We ran r2SCAN+rVV10 on In4Ga3O9(AsO4) in R-3 and found that its shear modulus is 53 GPa and its Young's modulus is 139 GPa.
We ran r2SCAN+rVV10 on FeBa2S4 in P-1 and found that its shear modulus is 19 GPa and its Young's modulus is 50 GPa.